(001) SnF4, reaction Sn(NMe2)2* + F* + Ga(NMe2)3(g) → Sn(NMe2)3* + GaF(NMe2)2(g) at a top Sn atom (originally bonded to 6 F), periodic surface cell, 1.65 nm² in area | r2SCAN+rVV10 (remark: not checked against measurements; a state may be metastable) | reaction energy of the ligand's uptake: 0.26 eV
β-PbF2 (111) facet, reaction Pb(OCH3)* + F* + CH3OH(g) → Pb(OCH3)2* + HF(g) at a top Pb atom (originally bonded to 7 F), periodic surface cell, 1.35 nm² in area | rev-vdW-DF2//r2SCAN+rVV10 (remark: not checked against measurements; may include a rearrangement of the surface) | reaction energy of the ligand's uptake: 0.60 eV
YF3(010) with one added YF3 unit, reaction YCl* + F* + HCl(g) → YCl2* + HF(g) at the added Y atom (originally bonded to 6 F), 1.66 nm² cell | ωB97M-V//r2SCAN+rVV10 (remark: not checked against measurements) | reaction energy of the ligand's uptake: 0.31 eV
amorphous GaF3, reaction Ga* + F* + HCOOH(g) → Ga(HCOO)* + HF(g) at a top Ga atom (originally bonded to 5 F), 1.39 nm² cell | rev-vdW-DF2//r2SCAN+rVV10 (remark: not checked against measurements; one site of one small amorphous model) | reaction energy of the ligand's uptake: -0.31 eV
(10-14) FeCl2, reaction Fe* + en(g) → Fe(en)* (en = ethylenediamine) at a top Fe atom (originally bonded to 5 Cl), periodic surface cell, 1.50 nm² in area | RPBE//r2SCAN+rVV10 (remark: not checked against measurements; its electronic state is in doubt) | reaction energy of the ligand's uptake: -0.73 eV
(110) CuCl, reaction Cu* + CH3CN(g) → Cu(CH3CN)* at a top Cu atom (originally bonded to 3 Cl), periodic surface cell, 1.60 nm² in area | r2SCAN+rVV10 (remark: not checked against measurements; the whole slab distorted, so it may not be the real surface) | reaction energy of the ligand's uptake: -0.97 eV
Cl-terminated (-111) surface of monoclinic HfO2 with 9.2 Cl atoms per nm², reaction Hf(NH2)2* + Cl* + NH3(g) → Hf(NH2)3* + HCl(g) at a top Hf atom (originally bonded to 4 O and 3 Cl), periodic surface cell, 1.31 nm² in area | RPBE//r2SCAN+rVV10 (remark: not checked against measurements; includes the strain of a crowded layer; may include a rearrangement of the surface) | reaction energy of the ligand's uptake: 0.61 eV
SnO2(110) (rutile, fluorinated, F coverage 9.3 nm⁻²), reaction Sn* + F* + Hacnac(g) → Sn(acnac)* + HF(g) (acnac = 4-iminopent-2-en-2-olate) at a top Sn atom (originally bonded to 5 O and 1 F), periodic surface cell, 1.29 nm² in area | rev-vdW-DF2//r2SCAN+rVV10 (remark: not checked against measurements; a state may be metastable; sensitive to the slab's thickness) | reaction energy of the ligand's uptake: 0.08 eV
ScF3(100) at its fivefold site, reaction Sc(C2H5)* + F* + Zn(C2H5)2(g) → Sc(C2H5)2* + ZnF(C2H5)(g) at a top Sc atom (originally bonded to 5 F), periodic surface cell, 1.62 nm² in area | HSE06-D3(BJ)//r2SCAN+rVV10 (remark: not checked against measurements; includes a rearrangement of the surface) | reaction energy of the ligand's uptake: 1.38 eV
(111) CaF2, reaction Ca(OCH3)* + F* + Si(CH3)3(OCH3)(g) → Ca(OCH3)2* + SiF(CH3)3(g) at a top Ca atom (originally bonded to 7 F), periodic surface cell, 1.52 nm² in area | RPBE//r2SCAN+rVV10 (remark: not checked against measurements) | reaction energy of the ligand's uptake: 0.31 eV
fluorinated monoclinic ZrO2(-111), with 18.0 F per nm², reaction Zr(hfac)3* + F* + Hhfac(g) → Zr(hfac)4* + HF(g) at a top Zr atom (originally bonded to 6 F; already out on the surface, 6.4 Å from its lattice site), in a rebuilt form of the surface, 1.33 nm² cell | RPBE//r2SCAN+rVV10 (remark: not checked against measurements; crowded by its periodic images; the last uptake includes an O atom's return to its site; the surface has many rebuilt forms, and lower ones may exist; the surface is metastable, as it has a lower form) | reaction energy of the ligand's uptake: 1.87 eV
CrF3(01-12) at its fivefold site, reaction Cr* + F* + HCl(g) → CrCl* + HF(g) at a top Cr atom (originally bonded to 5 F), periodic surface cell, 1.27 nm² in area | ωB97M-V//r2SCAN+rVV10 (remark: not checked against measurements; a state may be metastable) | reaction energy of the ligand's uptake: -0.16 eV